Simulation summary

intermetallic ScPd6Bi [P4/mmm]
functional: DFT-r2SCAN
magnitude of CQ(Bi): 78.3 MHz
Bi NQR frequency ν_NQR (highest line): 13.0 MHz

intermetallic Y6RuCu5 [Cmmm]
functional: DFT-r2SCAN
ε″ (interband, 3 eV): 7.2
ε″ (interband, 5 eV): 10